Simulation summary

crystal  symmetry  method  magnetic moment [μ_B/atom]
BiAlGeO6  P312  r²SCAN+rVV10  0.00